Computed values

NaAsCO (space group R3m) | MS2 | electron effective mass 0.66 electron masses